formula, symmetry, case, functional, remark, result
NiAg2, "Immm, no. 71", -, MACE-MPA-0 (machine-learned potential), -, bulk modulus 106 GPa
tetragonal CaO2, "I4/mmm, no. 139", -, PBE, doubtful, lowest optical phonon at the zone centre (negative if imaginary) 30.29 cm⁻¹
Mn3Ir5C2, "Amm2, no. 38", -, PBE, -, energy of formation 0.28 eV/atom
Ho2Co3GaSn4, Cmc21, -, PBE, 4f levels left out, "calculated gap between filled and empty bands at the mesh's k-points, which can be wider than the band gap (0 if under 0.1 eV) 0.00 eV"
Hf3ZrO8, "Pmm2, no. 25", "+3% uniaxial strain along [010], other dimensions held", PBE, -, "uniaxial stress, positive in tension 9.713 GPa"
PbSe, "Cmcm, no. 63", "+2.4% uniaxial strain along [100], other dimensions held", rev-vdW-DF2, without LO-TO splitting, top optical phonon 138 cm-1
FeCoMnNi, "Pmmm, no. 47", -, PET-OMat-S (machine-learned potential), without LO-TO splitting, top optical phonon 286 cm-1
CdMgBr4, -, sheet, PBE, -, mean electron mass 0.39 m_e